Simulation summary

crystal	space group	case	theory	remark	result
AsPd<sub>2</sub>	Cmc2<sub>1</sub>	r2SCAN structure, axes a < c < b	LAK	-	ballistic-limit conductance per cross-sectional area, current crossing the (111) plane 0.297 ×10¹⁵ S/m²
rutile-structured TiO<sub>2</sub> with Ti-site Si substitution (1 in 8 f.u.)	-	(110) film clamped to the lattice of IrO2, space group Cm, the ideal rutile cell's axes a ≤ b	PBEsol on r2SCAN+rVV10 geometries	this method missed its lab check; for one orientation of the dopants	optical dielectric constant ε<sub>opt</sub> (E ∥ a) 6.88; optical dielectric constant along the b axis 6.88; optical dielectric constant along the c axis 6.97